one Ni atom replacing one Si atom 0.5 Å under the Si-terminated (112) face of MoSi₂ in its tetragonal form by BEEF-vdW on rescaled rev-vdW-DF2 geometries (remark: the same calculation in rev-vdW-DF2 missed its lab check on pure metals; metastable, as a structure with a displaced host atom lies lower) => substitution energy E_sub (Ni from FM bulk Ni, Si to bulk Si) 0.19 eV, E_segr from a like site at 4.4 Å depth to this site (negative if exothermic) -1.56 eV
wurtzite GaN (space group P63mc), Si on N's site, charge -1, no free-carrier scattering, 1e20 defects/cm³, averaged over directions by HSE06 (partly with r2SCAN force constants) + T-matrix and Boltzmann transport (remark: the same calculation in r2SCAN missed its lab check on dopants that give free carriers; the change in the bonds probably reaches beyond the atoms calculated) => lattice thermal conductivity at 300 K with defect scattering from the mass difference only 233 W m⁻¹ K⁻¹
amorphous InGaZnO4 of low density (5.53 g/cm³), O atom (bonded to 1 In, 1 Ga and 1 Zn; 3.84 Å from the defect) at an O vacancy holding two H (charge +2; as one H on metal and a hydroxyl; the missing O was bonded to 1 In, 1 Ga and 1 Zn; nearest metals Zn at 1.9 Å, In at 2.1 Å, Ga at 2.7 Å, Zn at 3.4 Å and Zn at 3.4 Å) by LAK on r2SCAN geometries (remark: such values missed their lab check; a learned potential made the glass; the sign means little, as η is near 1) => electric quadrupole coupling constant C_Q of the O-17 nucleus 4.28 MHz
bare TiSi₂ (C54) (001), MoCl5 adsorbed on a full inhibitor layer of trimethoxy(propyl)silane (bound by Si(nPr)(OMe)3 → SiC5H13O2* + CH3O*; 1.3 per nm²), 1.57 nm² slab cell, gas phase at 10 Pa by transition-state theory on rev-vdW-DF2//r2SCAN+rVV10 (remark: not checked against measurements; its electronic state is in doubt; the inhibitors move aside, over an unknown barrier; the slab has a lower form; with estimated vibrations) => log₁₀ of the equilibrium fractional surface coverage of the undissociated molecule at 400 °C, reactions excluded 0.0